Calculated properties

- tetragonal Pt<sub>3</sub>Al in P4/mbm, Na on the Pt site (site 3 of 3), Na doping level: 8.33%: r2SCAN (remark: doubtful: the cells may differ in a second way, such as a distortion that only some of them made, so their differences needn't come from the stated change) average bond length at the dopant site (12 nearest neighbors) 2.821 angstrom
- BaMg<sub>6</sub>Ag<sub>2</sub> in P4/mmm, In on the Mg site (site 2 of 3), In doping level: 4.17%: r2SCAN average bond length at the dopant site (12 nearest neighbors) 3.174 angstrom, relative variation of the volume per atom -0.021 %
- Ca<sub>3</sub>SiO in Imma, C on the Si site, 1 in every 6 substituted: r2SCAN (remark: doubtful: the result may have an error that comes from the set-up or the analysis) average bond length at the dopant site (12 nearest neighbors) 3.255 angstrom
- Ba2AgGa3 in Fmmm, Hf substituting for Ba (next to 2 Ag and 10 Ga), 1 in 8: r2SCAN average bond length at the dopant site (12 nearest neighbors) 3.021 angstrom, relative variation of the volume per atom -10.06 %
- L12 PdCu<sub>3</sub> in Pm-3m, Au on the Cu site, Au doping level: 8.33%: r2SCAN average bond length at the dopant site (12 nearest neighbors) 2.672 angstrom, relative variation of the volume per atom 3.268 %
- NbRh in P2/m, Hf on the Nb site (site 1 of 2), 1 in every 12 substituted: r2SCAN average bond length at the dopant site (12 nearest neighbors) 2.853 angstrom, relative variation of the volume per atom 1.302 %
- Fe in I4/mmm, In substituting for Fe, 1 in 36: PBEsol (remark: doubtful) average bond length at the dopant site (12 nearest neighbors) 2.577 angstrom
- AgInSn<sub>2</sub> in P4/mmm, Pb on the Ag site, 1 in every 9 substituted: r2SCAN average bond length at the dopant site (12 nearest neighbors) 3.328 angstrom